When the band of the C-H stretch of CH2 bonded to C and N (mixed with the symmetric C-H stretch of CH3 bonded to N; the lower in wavenumber of 2 such; 2 modes per cell) at the reacting site after the step Hf(NEtMe)4 → Hf(NEtMe)3* + NEtMe* on clean Si(100)-p(2×2) with buckled dimers (simulation cell of 1.2 nm²) is calculated with r2SCAN+rVV10 (remark: the product may have lower forms), the intensity-weighted band center in the harmonic approximation is 2911 cm⁻¹, the Morse-corrected vibrational frequency is 2776 cm⁻¹ and the vibrational wavenumber in the harmonic approximation with hydrogen exchanged for deuterium is 2124 cm⁻¹. When B on Si's site in alpha-quartz SiO2 in P3221 (charge -1, C2 symmetry, local vibrational mode: the 2nd highest of 2, in a phonon gap) is calculated with RPBE at r2SCAN's lattice (remark: its lab check passed, but had no case like this; may lie within the host's longitudinal optical band), the harmonic vibrational wavenumber is 866 cm⁻¹.